First-principles data

According to Boltzmann equation in r²SCAN+U, with Zn's mass set to 24.3, KPb2MgZnV3O12 (#88) (temperature: 300, mass of: Zn, mass: 24.3) has a κ_C/(κ_P + κ_C) at T = 300 K (phonon BTE, r2SCAN+U, mass substitution on one element) of 72.17 %, a ratio of four-phonon to total scattering for heat-transporting modes at T = 300 K in an r2SCAN+U BTE calculation with the mass of one atomic species altered of 18.8 %, a phonon MFP at 50% κ_L accumulation at 300 K from the r2SCAN+U BTE with the atomic mass of one element modified of 1.3 nm, a κ_L along a at 300 K (r2SCAN+U BTE, one element's mass changed) of 0.99 W/(m K), a r2SCAN+U phonon thermal conductivity in the b direction at 300 K from the Boltzmann transport equation with one element's atomic mass changed of 0.99 W/(m K) and a phonon thermal conductivity in the c direction at 300 K from the BTE with r2SCAN+U force constants and an artificial mass for one element of 0.92 W/(m K).

According to HSE06, Mo2SiSe4S2 (#164) has a calculated minimum vertical gap between the valence and conduction bands of 1.66 eV.

According to r²SCAN+U, MoBO3 (#176) has a r2SCAN+U BTE phonon MFP at 50% thermal conductivity accumulation at 300 K of 73.6 nm and a Γ_4ph/Γ_total of heat-carrying phonons at 300 K (r2SCAN+U, BTE) of 12.3 %.

At the Boltzmann equation in the hybrid HSE06 level, CaMg2P2 (#164) shows a proportion of lattice thermal conductivity due to interband phonon tunnelling at 300 K (Boltzmann transport, HSE06) of 1.45 %, a κ_L,max/κ_L,min at 300 K (HSE06, BTE) of 1.15, a lowest directional lattice thermal conductivity at 300 K from the Boltzmann transport equation with HSE06 of 7.21 W/(m K), a mean relative phonon linewidth at 300 K (HSE06) of 1.2 % and a HSE06-BTE ⟨κ_l⟩ at 300 K of 7.93 W/(m K).